Calculated properties

Crystal, Symmetry, Functional, Bulk modulus [GPa], experiment
CoAg2NiAl4, I4mm, SevenNet-l3i5 (machine-learned potential), 138, -
rutile nickel difluoride, -, PET-OMat-S (machine-learned potential), 109, "bulk modulus = 119.75 GPa (298 K, isothermal)"
tetragonal PbGe3, P-4m2, SevenNet-l3i5 (machine-learned potential), 50, -
Nb3Mo3Co7, R3m, MACE-MPA-0 (machine-learned potential), 212, -